DFT results

La<sub>3</sub>InO<sub>6</sub> (lanthanum indium oxide) in No. 14 by HSE06 hybrid DFT => calculated minimum direct band gap 5.79 eV, calculated energy gap including spin-orbit interaction 5.45 eV
AgRuO(PO<sub>4</sub>) in No. 19 by HSE06+D3 => calculated minimum direct band gap 2.37 eV, mass density 5.75 g cm⁻³
SrHo<sub>2</sub>Te<sub>4</sub> (strontium holmium telluride) in No. 10 by HSE06 hybrid DFT (remark: 4f levels left out) => calculated minimum direct band gap 1.26 eV, calculated energy gap including spin-orbit interaction 0.98 eV
Cr3O5 in C2/c by r2SCANh => calculated minimum direct band gap 0.94 eV, mass density 5.03 g cm⁻³
Lu2RuO6 in C2/c by r2SCAN meta-GGA => calculated minimum direct band gap 0.88 eV
ordered Rb<sub>0.75</sub>K<sub>0.25</sub>BF<sub>4</sub> in No. 6 by HSE06 hybrid DFT => calculated minimum direct band gap 10.38 eV
Zn2HfGeO6 in C2/m by r2SCAN meta-GGA => calculated minimum direct band gap 3.08 eV
Cs5KAsI3 in C2/m by r2SCAN meta-GGA => calculated minimum direct band gap 0.61 eV
Ge<sub>3</sub>S<sub>5</sub> in No. 15 by r2SCAN+rVV10 => calculated minimum direct band gap 1.76 eV
Al<sub>3</sub>NTe<sub>3</sub> in No. 2 by r2SCAN+rVV10 => calculated minimum direct band gap 1.88 eV
MgInAlO<sub>4</sub> (magnesium indium aluminum oxide) in No. 91 by r2SCAN meta-GGA => calculated minimum direct band gap 3.59 eV
Sm3Ir3O11 in Pn-3 by r2SCAN meta-GGA (remark: 4f levels left out) => calculated minimum direct band gap 0.14 eV